DFT results

## ordered SnTe0.5Se0.5 [No. 160]
r²SCAN+rVV10 results
bulk modulus: 25 GPa

## CaBi2Cu2O4Se2 [No. 139]
r²SCAN+rVV10 results
quadrupole coupling size (Bi): 259 MHz
highest NQR line (Bi): 43.2 MHz
field gradient Vzz (Cu): 3.17 ×10²¹ V/m²
field gradient's asymmetry (Cu): 0.00
quadrupole coupling size (Cu): 16.9 MHz
highest NQR line (Cu): 8.43 MHz

## Ti5In2Ga [No. 139]
DFT (r2SCAN) results
log moment slope with log volume: 2.40
hydrostatic bulk modulus: 105 GPa

## Cu2Zn3(AsO4)4 [No. 1]
r²SCAN shifted to the HSE06 gap results
refractive index at 589 nm (at 20° from b): 1.92
refractive index at 589 nm (nearly perpendicular to the bc plane): 2.44
refractive index at 589 nm (at 30° from c): 3.18

## Ba2Rh4Sn3Sb [P-4m2]
DFT (r2SCAN) results
quadrupole coupling size (Sb): 203 MHz
highest NQR line (Sb): 61.0 MHz

## Au2AgGa [No. 123]
DFT (r2SCAN) results
resistivity times mean free path along worst axis: 11.6 ×10⁻¹⁶ Ω m²

## NaPdIO6 [No. 149]
DFT (r2SCAN) results
volume: 13.0 Å³/atom

## SrFe2AsN [No. 63]
DFT (r2SCAN) results
volume: 15.6 Å³/atom

## CoPdAu [No. 129]
DFT (r2SCAN) results
states at Fermi level with spin-orbit coupling: 0.68 per eV per atom

## C8H8AgF3N4O3S [No. 2]
r²SCAN+SOC results
valence spin splitting: 0.00 meV
valence spin splitting coefficient α: 0.00 eV Å
conduction spin splitting: 0.00 meV
conduction spin splitting coefficient α: 0.00 eV Å

## CaCuP2O7 [P-1]
hybrid DFT (HSE06) results
sizes of the largest moments within atomic spheres (Cu): 0.80 μB

## Y2Rh5Ge2Bi [No. 127]
DFT (r2SCAN) results
reflectance (450 nm): 45 %
reflectance (550 nm): 48 %
reflectance (633 nm): 48 %
reflectance (650 nm): 49 %

## Co4NiRhIr2 [P4/mmm]
DFT (r2SCAN) results
mean Bader basin volume (Co): 10.1 Å³
mean Bader basin volume (Ni): 10.8 Å³
mean Bader basin volume (Rh): 14.2 Å³
mean Bader basin volume (Ir): 16.9 Å³

## MnGeSe3 [No. 148]
r²SCAN+rVV10 results
plasma frequency: 1.68 eV
rms Fermi velocity: 2.46 ×10⁵ m/s
resistivity times mean free path: 46.7 ×10⁻¹⁶ Ω m²
lowest plasma frequency: 1.65 eV
highest plasma frequency: 1.70 eV
resistivity times mean free path along best axis: 44.4 ×10⁻¹⁶ Ω m²

## Y3Rh2Cu [No. 164]
DFT (r2SCAN) results
mean Bader charge (Y): 1.58 e
mean Bader charge (Rh): -1.83 e
mean Bader charge (Cu): -1.10 e

## LaZn2Al [No. 63]
DFT (r2SCAN) results
electrons per atom (filled shells, Al 3p): 2.8
band centre from the Fermi level (filled shells, Al 3p): -2.24 eV

## La2RuAuIn [P21/m]
DFT (r2SCAN) results
colour CIELAB (L*): 79
colour CIELAB (a*): 1
colour CIELAB (b*): 1
colour CIELAB (C*): 2

## K2AgYBr6 [No. 14]
DFT (r2SCAN) results
r2SCAN gap without the coupling: 3.67 eV

## AcNbO4 [No. 88]
DFT (r2SCAN) results
elastic constant (C11): 175 GPa
elastic constant (C12): 112 GPa
elastic constant (C13): 71.7 GPa
elastic constant (C33): 148 GPa
elastic constant (C44): 38.9 GPa
elastic constant (C66): 55.0 GPa

## KMnRuO6 [No. 149]
DFT (r2SCAN) results
distance to the next valence band of its spin: 0.04 eV

## Li5IrO4 [No. 12]
hybrid DFT (HSE06) results
calculated band gap: 1.66 eV

## RbLa2CuS4 [Cmcm]
r²SCAN+rVV10 results
electron density of states mass: 0.97 m_e
effective density of conduction states at 300 K: 2.4e+19 per cm³
distance to the next conduction band: 0.00 eV
hole mass: 3.1 m_e
hole density of states mass: 5.5 m_e
effective density of valence states at 300 K: 3.3e+20 per cm³

## Ba2Fe3HP6O22 [No. 2]
r²SCAN+U results
bulk modulus: 76 GPa

## G-phase Nb6Fe16Si7 [Fm-3m]
DFT (r2SCAN) results
mean Bader basin volume (Nb): 15.2 Å³
mean Bader basin volume (Fe): 11.6 Å³
mean Bader basin volume (Si): 13.2 Å³